Calculated properties

Compound & Space group & Functional & Result \\
\hline
Ba$_{3}$Lu$_{2}$O$_{5}$Te & P4/mmm & DFT-PBE & formation enthalpy -2.88 eV/atom \\
BiK$_{2}$Pt & Cmcm & DFT-r2SCAN & crystallographic density D$_{x}$ 6.20 g/cm³; crystal binding energy relative to isolated atoms 2.78 eV/atom; density of states at the Fermi energy 0.57 per eV per atom \\
ORb$_{2}$S$_{2}$V$_{2}$ & I4/mmm & r2SCAN+rVV10 & formation enthalpy -1.53 eV/atom \\
AcPS$_{4}$Th$_{2}$ & P2$_{1}$2$_{1}$2$_{1}$ & DFT-HSE06 & theoretical smallest valence-to-conduction band separation at the same k-point 1.37 eV; theoretical band-gap energy (incl. SOC) 1.32 eV \\
PS$_{3}$Y$_{3}$ & Pm$\bar{3}$m & DFT-r2SCAN & B$_{0}$ 83 GPa \\
C$_{8}$Cl$_{2}$Y$_{5}$ & C2/m & DFT-PBE & formation enthalpy -0.64 eV/atom \\
melonite (nickel ditelluride) & - & DFT-PBE & magnetic moment per atom 0.00 Bohr magnetons per atom \\
CdSe$_{2}$Sr & R$\bar{3}$m & r2SCANh & formation enthalpy -1.51 eV/atom \\
antiperovskite Mg$_{3}$NP & - & r2SCAN+rVV10 & formation enthalpy -0.91 eV/atom \\
F$_{7}$MnNp & Imma & r2SCAN+U & magnetic moment per atom 0.78 Bohr magnetons per atom \\
AcO$_{3}$Ti & R$\bar{3}$m & r2SCAN+U & theoretical smallest valence-to-conduction band separation at the same k-point 1.13 eV \\
AgCuO$_{4}$Tl & C2/c & DFT-r2SCAN & average volume per atom 11.8 Å3/atom \\